With HLE16, we obtain for the (100) surface plane of NiTa2O6 (space group P42/mnm) (9.5 Å thick film) a net magnetization of 0.2 μB/atom.
With r²SCAN, we obtain for NdBiSbO4I (space group I4/mmm) a net magnetization of 0.4 μB/atom.
With PBEsol, we obtain for the (001) surface of In2VO5 (space group Cmcm) (15.4 Å film) a net magnetization of 0.1 μB/atom.
With PBEsol+SOC, we obtain for the (100) surface of CePd2Si2 (space group I4/mmm) (8.3 Å film) a net magnetization of 0.1 μB/atom.
With HSE06, we obtain for the (11-20) surface plane of karelianite (V2O3) (4.8 Å thick film) a net magnetization of 0.8 μB/atom.
With LDA, we obtain for BaMoWO6 (space group P312) a net magnetization of 0.2 μB/atom.
Calculations on Mn3Ge (space group P63/mmc) with PBEsol yield a net magnetization of 1.1 μB/atom. Experiment gives Mn3Ge (D0_22, I4/mmm) a saturation moment per atom of 0.23 μB (298 K, composition Mn3.4Ge).
With r2SCAN+SOC, we obtain for CrAl8 (space group I4/mmm) a net magnetization of 0.3 μB/atom.
Calculations on the (11-20) surface plane of hexagonal Gd2O3 (space group P-3m1) (7.4 Å thick film) with EV93 yield a net magnetization of 2.8 μB/atom.
Calculations on the (101) surface plane of Mn2Co4Ga2C (space group I4/mmm) (16.8 Å thick film) with PBEsol yield a net magnetization of 0.9 μB/atom.
With HSE06, we obtain for the (110) surface plane of Fe5Pt4Ni (space group Pmmm) (6.5 Å thick film) a net magnetization of 1.9 μB/atom.
Calculations on GdRu2B2 (space group Fddd) with PBEsol+U+SOC yield a net magnetization of 1.4 μB/atom.
With HLE17, we obtain for GdMnSb2O8 (space group P2) a net magnetization of 0.9 μB/atom.
Calculations on Ta3TiRu2Rh2Co4Al4 (space group Fmm2) with SCAN+rVV10 yield a net magnetization of 0.3 μB/atom.
Calculations on Rb2CoF6 (space group Fm-3m) with TASK yield a net magnetization of 0.6 μB/atom.
Calculations on K2MoOF5 (space group I4mm) with LDA yield a net magnetization of 0.1 μB/atom.
Calculations on the (11-20) surface of RhCoNiAl3 (space group P3m1) (8.2 Å film) with HSE06 yield a net magnetization of 0.3 μB/atom.
Calculations on the (010) surface plane of BaNiF4 (space group Cmc21) (14.4 Å thick film) with r²SCAN yield a net magnetization of 0.3 μB/atom.
With HSE06, we obtain for a (100) slab of Ir2CoZn (roughly 9 angstroms thick) a net magnetization of 0.5 μB/atom.
Calculations on a freestanding sheet of Li2IrCl6 (space group R-3) (layer count 1) with r²SCAN yield a net magnetization of 0.1 μB/atom.
Calculations on a (110) slab of InMnI3 (slab thickness of about 8 Å, indexed in the ordered cell, I atoms nearest the surface replaced with Cl) with r²SCAN yield a net magnetization of 1.0 μB/atom.
With HISS, we obtain for the (100) surface plane of CoPtNi2 (space group I-4m2) (3.6 Å thick film) (remark: doubtful: the cells may be in different spin or electronic states, so their differences needn't come from the stated change) a net magnetization of 1.2 μB/atom.
Calculations on the (100) surface plane of RuCo2Ni3Al6 (space group P2/m) (12.1 Å thick film) with BLYP yield a net magnetization of 0.0 μB/atom.
With HSE06, we obtain for the (010) surface plane of CrIr5 (space group Cmmm) (5.7 Å thick film) a net magnetization of 0.2 μB/atom.
With HSE12s, we obtain for the (100) surface of alpha-Sr2VO4 (space group I4/mmm) (5.7 Å film) a net magnetization of 0.1 μB/atom.
Calculations on MgMnTeSe (space group Pmm2) with SCAN+rVV10 yield a net magnetization of 1.2 μB/atom.
Calculations on the (11-20) surface plane of Rh3NiGa2 (space group P-3m1) (4.2 Å thick film) with PBEsol yield a net magnetization of 0.1 μB/atom.
Calculations on the (110) surface plane of Ru4FeAl5 (space group P4/mmm) (4.2 Å thick film) with PBEsol yield a net magnetization of 0.1 μB/atom.
With r²SCAN, we obtain for the (100) surface plane of CoPd3 (space group I4/mmm) (7.6 Å thick film) a net magnetization of 0.8 μB/atom.
With PBEsol, we obtain for the (110) surface of MnCo4 (space group I4/m) (3.9 Å film) a net magnetization of 2.0 μB/atom.
With OFR2, we obtain for Mn2Fe4MgZnN2 (space group I4/mmm) a net magnetization of 1.5 μB/atom.
Calculations on cotunnite-type MnF2 (space group Pnma) with HSE06 (remark: not the ground state) yield a net magnetization of 1.7 μB/atom.